[r²SCAN] Ti2Al in I4/mcm: ρ × λ parallel to the c axis = 8.255 10⁻¹⁶ Ω m²